Within r2SCAN meta-GGA, rhombohedral FeAgF4 (space group R3) is found to have a formation energy per atom of -2.1 eV atom⁻¹.
Within DFT (PBE), tetragonal Ni2Ca5B4N6 (space group P4mm) (spin-unpolarized) is found to have a formation energy per atom of -0.9 eV atom⁻¹.
Within r2SCAN meta-GGA, HfNiSi (space group Pnma) is found to have a formation energy per atom of -0.9 eV atom⁻¹.
MgH(BH4) (space group I-4) was studied in r2SCAN meta-GGA, where its formation energy per atom equals -0.2 eV atom⁻¹.
orthorhombic Bi2BaS4 (space group Cmc2_1) was studied in DFT (PBE), where its formation energy per atom equals -0.9 eV atom⁻¹.
monoclinic Hf2SeS5 (space group Pm) was studied in HSE06+D3, where its formation energy per atom equals -1.3 eV atom⁻¹.
orthorhombic MnMg2H7 (space group Fmm2) was studied in r2SCAN meta-GGA, where its formation energy per atom equals -0.2 eV atom⁻¹.
Within r2SCAN meta-GGA, monoclinic UFe2O6 (space group P2_1) is found to have a formation energy per atom of -2.3 eV atom⁻¹.
triclinic NiFeO5As (space group P-1) was studied in r2SCAN+U, where its formation energy per atom equals -1.5 eV atom⁻¹.
monoclinic InBi2Se4I (space group C2/m) was studied in HSEsol, where its formation energy per atom equals -0.5 eV atom⁻¹.
tetragonal MgSrAsF (space group P4/nmm) was studied in r2SCAN meta-GGA, where its formation energy per atom equals -2.3 eV atom⁻¹.
cubic AlFe4Zr (space group F-43m) was studied in r2SCAN meta-GGA, where its formation energy per atom equals -0.2 eV atom⁻¹.